Task: estimate the r2SCAN result for SrP2O6 in C2, no. 5.
Answer: net spin moment 0.00 μB/atom

Task: estimate the r2SCAN result for Fe13Pt3 in Pm-3m.
Answer: mean atomic volume 12.7 Å³/atom